DFT results

* Zn0.74Hf0.15Sn0.11Ox glass: r²SCAN+rVV10 (remark: a learned potential made the glass) ⟨Z*⟩ of Hf 4.85 e, ⟨Z*⟩ of O -2.18 e, ⟨Z*⟩ of Sn 4.00 e, ⟨Z*⟩ of Zn 2.14 e
* amorphous Zr55Ta21Al17Lu7 oxide: r²SCAN+rVV10 (remark: a learned potential made the glass) ⟨Z*⟩ of Al 3.05 e, ⟨Z*⟩ of Lu 3.78 e, ⟨Z*⟩ of O -2.43 e, ⟨Z*⟩ of Ta 5.73 e, ⟨Z*⟩ of Zr 5.14 e
* aluminum silicon oxynitride glass (Al0.55Si0.45O1.574N0.1): r²SCAN+rVV10 (remark: a learned potential made the glass) ⟨Z*⟩ of Al 2.74 e, ⟨Z*⟩ of N -1.99 e, ⟨Z*⟩ of O -1.73 e, ⟨Z*⟩ of Si 3.16 e
* amorphous Hf39Al34Si27 oxide: r²SCAN+rVV10 (remark: a learned potential made the glass) ⟨Z*⟩ of Al 2.92 e, ⟨Z*⟩ of Hf 4.63 e, ⟨Z*⟩ of O -2.03 e, ⟨Z*⟩ of Si 3.41 e
* Zr0.37La0.36Hf0.27Ox glass: r²SCAN+rVV10 (remark: a learned potential made the glass) ⟨Z*⟩ of Hf 4.93 e, ⟨Z*⟩ of La 4.26 e, ⟨Z*⟩ of O -2.59 e, ⟨Z*⟩ of Zr 5.02 e
* titanium hafnium oxide glass (Hf/(Ti+Hf) = 0.23): r²SCAN+rVV10 (remark: a learned potential made the glass) ⟨Z*⟩ of Hf 5.44 e, ⟨Z*⟩ of O -2.63 e, ⟨Z*⟩ of Ti 5.19 e
* silicon calcium oxynitride glass (Si0.66Ca0.34O1.492N0.112): r²SCAN+rVV10 (remark: a learned potential made the glass) ⟨Z*⟩ of Ca 2.36 e, ⟨Z*⟩ of N -2.03 e, ⟨Z*⟩ of O -1.75 e, ⟨Z*⟩ of Si 3.08 e
* Si0.6Zn0.4Ox glass: r²SCAN+rVV10 (remark: a learned potential made the glass) ⟨Z*⟩ of O -1.71 e, ⟨Z*⟩ of Si 3.19 e, ⟨Z*⟩ of Zn 2.00 e